Calculated properties

Compound; System; Method; Shortest Sn-Sn distance in the cluster [Å]; Distance to the nearest surface Ga atom [Å]; Bader charge transfer from the cluster to the support (positive when the cluster loses electrons) [e]; ms of the cluster (Hirshfeld, net) [μ_B]; Binding energy of the cluster to the surface, relative to the free cluster in the same frozen geometry (positive if bound) [eV]
6-atom Sn cluster on the bare GaAs(110) surface; most stable structure that is 3D or stands on the surface; r2SCAN+rVV10; 2.85; 2.60; 0.74; 0.0; 6.17